DFT results

HSE06 ΔSCF on r2SCAN+rVV10 geometries predicts that a surface O atom (bonded to 2 Si; 0.9 Å below the adsorbate-free surface's top heavy atom) beside reacted GeCl4 (split into Cl3Ge (on Si) and Cl (on Si)) on Si(100)-(2×1):H,OH with one of each on every dimer and all OH along the same edge of the row (coverage 0.85 per nm²) (remark: its lab check passed, but had no case like this; the surface is metastable, as it has a lower form; includes a rearrangement of the slab; other products may be lower) has an O 1s binding energy (referenced to the vacuum level of the adsorbate-free surface, calibrated to one measured line) of 535.63 eV.
r2SCAN ΔSCF on r2SCAN+rVV10 geometries gives an O atom (bonded to C) of intact adsorbed CO on clean (10-10) surface of GaN (coverage 1.01 per nm²) (remark: its lab check passed, but had no case like this) an O 1s binding energy (referenced to the vacuum level of the adsorbate-free surface, calibrated to one measured line) of 535.91 eV.
r2SCAN ΔSCF gives an O atom (bonded to 1 Si at 1.60 Å and 1 Ti at 1.85 Å with an angle of 140°; bonded to the added Ti; 3.4 Å into the amorphous SiO2 from the electrode's outer plane) at Ti on Si's site (2.6 Å into the amorphous SiO2 from the electrode's outer plane) in a stack of amorphous SiO2 capacitor with Ru(0001) electrodes and 1.1 excess O atoms per nm² (remark: atoms' shifts narrowly missed their lab check; one small model of the interface; the oxide's binding energies are probably too high) an O 1s BE (vs. EF, calibrated to one measured line) of 530.79 eV.
r2SCAN ΔSCF on r2SCAN+rVV10 geometries gives a surface O atom (bonded to 2 Ga, and to Ga of the adsorbate; 0.3 Å above the adsorbate-free surface's top heavy atom) beside reacted GaMe3 (split into C2H6Ga (on O) and CH3 (on Ga)) on β-Ga2O3 (010) surface without adsorbates (coverage 0.73 per nm²) (remark: its lab check passed, but had no case like this; the surface is metastable, as it has a lower form; other products may be lower) an O 1s binding energy (referenced to the vacuum level of the adsorbate-free surface, calibrated to one measured line) of 537.24 eV, a XPS chemical shift of O 1s from the substrate component of 0.90 eV, an initial-state term of ΔEB(O 1s) relative to the substrate line of 0.98 eV and an O 1s final-state shift vs. the substrate line of -0.08 eV.